compound; case; theory; remark; isotropic hf interaction constant a of ⁶⁹Ga [MHz]; ⁶⁹Ga anisotropic hyperfine parameter b (A∥ = a + 2b) [MHz]
wurtzite GaN; (P_N + Be_Ga) complex, charge 0, spin 1/2, about Cs symmetry, nucleus: Ga with 3 N at 1.92 to 1.94 Å and 1 P at 2.24 Å, 2.24 Å from the atom with the most spin, mean of 2 alike; DD-PBE0 on HSE06 geometries; the isotropic part lacks core polarization; -37.6; 4.47
3C-GaP; (Si_Ga + Si_Ga) complex, charge +1, spin 1/2, about C2v symmetry, nucleus: Ga with 4 P at 2.36 to 2.37 Å, 6.69 Å from the atom with the most spin, mean of 2 alike; PBEsol on HSE06 geometries; the isotropic part lacks core polarization; 12.8; 0.17